DFT results

r²SCAN+rVV10 gives polar orthorhombic HfO2 whose cation sites are 3.12% Al and 3.12% Y, with 1.56% of the O sites vacant to compensate (zero stress, one Hf30AlYO63 special quasirandom structure (SQS)) a density (ρ) of 10.092 g/cm^3 and an ω_eff of the polar phonons of 305 1/cm.
r²SCAN+rVV10 gives polar orthorhombic (Pca21) HfO2 with Ba on 6.25% of the cation sites and W on 6.25% of the cation sites (stress-free, one quasi-random Hf28Ba2W2O64 cell) a density (ρ) of 10.143 g/cm^3 and an ω_eff of the polar phonons of 274 1/cm.
rev-vdW-DF2 predicts that crystalline Pt2(CO)2Cl4 (molecular solid crystallizing in P42/m, primitive cell containing 2 formula units) has a D_calc of 4.556 g/cm^3, a lattice constant a of 10.785 Å, a lattice constant c of 3.685 Å and a frequency of the lowest optical mode at the Γ point of 17 1/cm.
PBEsol predicts that antisite disorder in Co2Si (Pnma) (long-range order parameter 0.51, where 1 is ordered and 0 random, begun with parallel moments) (remark: a cell changed shape, which a film might not allow) has a D_calc of 7.74 g/cm^3 and a ΔV/V_0 vs. the defect-free crystal with equal site count (uncertainty ≥ 0.5 percentage points) of 2.1 %.
PBEsol predicts that randomly placed In atoms on Ta sites in Ta (Im-3m) (3.0 per 100 lattice sites) has a D_calc of 16.9 g/cm^3 and a ΔV/V_0 vs. the defect-free crystal with equal site count (uncertainty ≥ 0.5 percentage points) of 0.6 %.
r²SCAN+rVV10 predicts that Tb-doped monoclinic HfO2 (P21/c) with Tb on 6.25% of cation sites and charge-compensating vacancies on 1.56% of O sites (zero stress, one Hf30Tb2O63 special quasirandom structure (SQS)) has a density (ρ) of 9.959 g/cm^3 and an ω_eff of the polar phonons of 341 1/cm.
r²SCAN+rVV10 gives Si-substituted wurtzite Zn0.67Mg0.33O (cation-site fraction 4.17%) with compensating cation vacancies (cation-site fraction 4.17%) (zero stress, one Zn28Mg16Si2O48 special quasirandom structure (SQS)) a density (ρ) of 4.540 g/cm^3, an effective frequency of polar phonons polarized perpendicular to c of 426 1/cm and an ω_eff,∥ of the polar phonons (∥ c) of 390 1/cm.
PBEsol predicts that random substitution of aluminum by phosphorus in nickel monoaluminide (NiAl) (Pm-3m) (6% of Al sites, equivalent to 2.8 per 100 total lattice sites) has a D_calc of 6.12 g/cm^3 and a ΔV/V_0 vs. the defect-free crystal with equal site count (uncertainty ≥ 0.5 percentage points) of -0.1 %.
r²SCAN+rVV10 gives Zn-Ge co-doped wurtzite GaN with 25% Zn and 25% Ge on the cation sites (zero stress, one Ga24Zn12Ge12N48 special quasirandom structure (SQS)) a density (ρ) of 6.090 g/cm^3, an effective frequency of polar phonons polarized perpendicular to c of 524 1/cm and an ω_eff,∥ of the polar phonons (∥ c) of 514 1/cm.
PBEsol gives random substitution of zirconium by titanium in zirconium nitride (ZrN) (Fm-3m) (6% of Zr sites, equivalent to 2.9 per 100 total lattice sites) a D_calc of 7.30 g/cm^3 and a ΔV/V_0 vs. the defect-free crystal with equal site count (uncertainty ≥ 0.5 percentage points) of -1.1 %.
r²SCAN+rVV10 predicts that monoclinic (P21/c) Hf0.5Zr0.5O2 with Gd on 6.25% of the cation sites, Ge on 3.12% of the cation sites and compensating vacancies on 1.56% of the O sites (stress-free, one quasi-random Zr15Hf14Gd2GeO63 cell) has a density (ρ) of 7.779 g/cm^3 and an ω_eff of the polar phonons of 340 1/cm.
PBEsol gives disorder due to antisite defects in calcium monosilicide (CaSi) (Cmcm) (chemical long-range order 0.75 on a scale from 0 for random to 1 for ordered) (remark: the lattice partly rebuilt itself on relaxing; a cell changed shape, which a film might not allow) a D_calc of 2.35 g/cm^3 and a ΔV/V_0 vs. the defect-free crystal with equal site count (uncertainty ≥ 0.5 percentage points) of 4.6 %.
rev-vdW-DF2 gives solid Mn(C6H5O)(CO)3 (C6H5O has SMILES [O-]C=C1C=CC=C1) (molecular crystal, space group P21/c, 4 formula units per primitive cell) a D_calc of 1.786 g/cm^3, a lattice repeat distance along the unique axis of 11.413 Å and a frequency of the lowest optical mode at the Γ point of 33 1/cm.
rev-vdW-DF2 gives solid Ti(C12H21Si)2 (C12H21Si has SMILES Cc1c(C)c([Si](C)(C)C)[c-](C)c1C) (molecular crystal, space group Cmce, 2 formula units per primitive cell) a D_calc of 1.158 g/cm^3, a min(a, b, c) of 11.144 Å, a median of the three unit-cell edge lengths of 13.992 Å and a maximum cell length of 15.984 Å.
rev-vdW-DF2 predicts that solid Fe(C5H4Cl)2 (C5H4Cl has SMILES Clc1cc[cH-]c1) (molecular crystal, space group C2/c, 2 formula units per primitive cell) has a D_calc of 1.890 g/cm^3, a lattice repeat distance along the unique axis of 7.370 Å and a frequency of the lowest optical mode at the Γ point of 29 1/cm.
PBEsol predicts that randomly placed Sn atoms on Al sites in CuAl2 (I4/mcm) (11.9 per 100 lattice sites, or 18% of the Al sites) has a D_calc of 5.39 g/cm^3 and a ΔV/V_0 vs. the defect-free crystal with equal site count (uncertainty ≥ 0.5 percentage points) of 6.6 %.
rev-vdW-DF2 gives solid Lu(diglyme)(hfac)3 (molecular crystal, space group Pna21, 4 formula units per primitive cell, hypothetical packing copied from the Tb analogue) a D_calc of 2.043 g/cm^3, a min(a, b, c) of 11.069 Å, a median of the three unit-cell edge lengths of 12.327 Å and a maximum cell length of 22.172 Å.
PBEsol predicts that randomly placed N atoms on Cu sites in CuAl (C2/m) (6.0 per 100 lattice sites, or 12% of the Cu sites) (remark: the lattice partly rebuilt itself on relaxing) has a D_calc of 5.16 g/cm^3 and a ΔV/V_0 vs. the defect-free crystal with equal site count (uncertainty ≥ 0.5 percentage points) of -0.6 %.
rev-vdW-DF2 gives solid Fe(C16H23Si)2 (C16H23Si has SMILES CC(C)(C)c1c[c-]([Si](C)(C)C)c2ccccc12) (molecular crystal in P21/c with Z = 4 in the primitive cell, ordered approximant of a disordered structure) a D_calc of 1.236 g/cm^3 and a lattice repeat distance along the unique axis of 9.786 Å.
rev-vdW-DF2 predicts that solid La(C13H28N3)(C5H5)2 (C13H28N3 has SMILES CC(C)N=C([N-]C(C)C)N(C(C)C)C(C)C) (molecular crystal, P21/c symmetry, primitive-cell Z = 4, hypothetical structure with the Y analogue as template) has a D_calc of 1.415 g/cm^3 and a lattice repeat distance along the unique axis of 30.249 Å.
r²SCAN gives amorphous Cu60Zr40 (remark: not checked against measurements; a learned potential made the glass) a density of 7.67 g/cm³ and a rough bulk modulus of 130 GPa.
r²SCAN+rVV10 predicts that Sr/W co-doped tetragonal HfO2 (P42/nmc) with 6.25% Sr and 6.25% W on the cation sites (zero stress, one Hf28Sr2W2O64 special quasirandom structure (SQS)) (remark: the tetragonal cell is distorted, and is tetragonal only on average) has a density (ρ) of 10.095 g/cm^3 and an ω_eff of the polar phonons of 259 1/cm.
rev-vdW-DF2 gives solid Al(C5H7O2)3 (molecular solid crystallizing in P21/c, primitive cell containing 12 formula units) a D_calc of 1.360 g/cm^3 and a lattice repeat distance along the unique axis of 7.400 Å.
r²SCAN+rVV10 predicts that P21/c-phase ZrO2 doped with magnesium (3.12% of cations), with oxygen vacancies on 1.56% of oxygen sites for charge compensation and on another 3.12% without compensation (zero stress, one Zr31MgO61 special quasirandom structure (SQS)) has a density (ρ) of 5.679 g/cm^3 and an ω_eff of the polar phonons of 354 1/cm.
PBEsol gives random substitution of ruthenium by fluorine in Ru2Al3 (I4/mmm) (15% of Ru sites, equivalent to 6.0 per 100 total lattice sites) (remark: many defects may have changed form on relaxing; not fully relaxed) a D_calc of 6.25 g/cm^3 and a ΔV/V_0 vs. the defect-free crystal with equal site count (uncertainty ≥ 0.5 percentage points) of 1.9 %.
r²SCAN+rVV10 predicts that monoclinic (P21/c) HfO2 with Y on 9.38% of the cation sites and V on 9.38% of the cation sites (stress-free, one quasi-random Hf26Y3V3O64 cell) has a density (ρ) of 9.137 g/cm^3 and an ω_eff of the polar phonons of 313 1/cm.
rev-vdW-DF2 predicts that solid Cu3(C11H24N3)2(NMe2) (C11H24N3 has SMILES CN(C)C(=NC(C)(C)C)[N-]C(C)(C)C) (molecular crystal, space group P21/c, 4 formula units per primitive cell) has a D_calc of 1.370 g/cm^3 and a lattice repeat distance along the unique axis of 15.569 Å.
r²SCAN+rVV10 gives polar orthorhombic (Pca21) ZrO2 with Y on 3.12% of the cation sites and H on 1.56% of the anion sites (stress-free, one quasi-random Zr31YO63H cell) a density (ρ) of 5.987 g/cm^3 and an ω_eff of the polar phonons of 308 1/cm.
PBEsol predicts that random substitution of tungsten by hafnium in tungsten (W) (Im-3m) (concentration of 3.0 per 100 host sites) has a D_calc of 19.5 g/cm^3 and a ΔV/V_0 vs. the defect-free crystal with equal site count (uncertainty ≥ 0.5 percentage points) of 0.6 %.